DFT results

* Ru on Pt's site in free-standing monolayer 1T-PtSe2: hybrid DFT (HSE06) (remark: such values missed their lab check) transition level above valence band (+1/0) -0.10 eV, transition level below conduction band (+1/0) 2.08 eV, transition level relative to the vacuum level (+1/0) -6.24 eV, transition level above valence band (0/-1) 0.96 eV, transition level below conduction band (0/-1) 1.02 eV, transition level relative to the vacuum level (0/-1) -5.17 eV